Simulation summary

With GAM, we obtain for Rh substituting for Zr in cubic BaZrO3 in Pm-3m (1 in 7) a total spin magnetic moment of the cell of 0.999 μB and a largest single-site spin moment (m_max) of 0.588 μB. With PBEsol, we obtain for a neutral Na vacancy (site 1 of 2) in Na2MnSnSe4 in I-4 (32-atom cell) a total spin magnetic moment of the cell of 1 μB and a largest single-site spin moment (m_max) of 4.145 μB. With r2SCAN+D3(BJ)-ATM, we obtain for substitutional carbon on the nitrogen site (C_N) in HfLaNO₂ in I2₁2₁2₁ (1 in 6) a total spin magnetic moment of the cell of 1 μB and a largest single-site spin moment (m_max) of 0.488 μB. With r²SCAN, we obtain for substitutional gallium on the silicon site (Ga_Si) (site 3 of 4) in SiO₂ in P2₁/c (1 in 16) a total spin magnetic moment of the cell of 1 μB and a largest single-site spin moment (m_max) of 0.360 μB. With TASK, we obtain for substitutional selenium on the nitrogen site (Se_N) (site 1 of 2) in orthorhombic MgSiN₂ in Pna2₁ (1 in 16) a total spin magnetic moment of the cell of 0.994 μB and a largest single-site spin moment (m_max) of 0.177 μB. Calculations on substitutional zinc on the indium site (Zn_In) (site 1 of 2) in Al₅In₂As₇ in R3m (1 in 6) with r2SCAN+rVV10 (remark: doubtful) yield a total spin magnetic moment of the cell of 0.250 μB and a largest single-site spin moment (m_max) of 0.030 μB. With HSE06, we obtain for neutral antisite manganese on the chromium sublattice (Mn_Cr) in a sheet of Cr₂MnO₈ (33-atom cell) a total spin magnetic moment of the cell of 10 μB and a largest single-site spin moment (m_max) of 2.728 μB. With r2SCAN+rVV10, we obtain for a neutral silicon vacancy (V_Si) (site 4 of 9) in ordered Sn₀.₄₃₇₅Si₀.₅₆₂₅ in Cm (48-atom cell) (remark: doubtful: a label or description may not fit the structure that was computed) a total spin magnetic moment of the cell of 0.379 μB and a largest single-site spin moment (m_max) of 0.069 μB.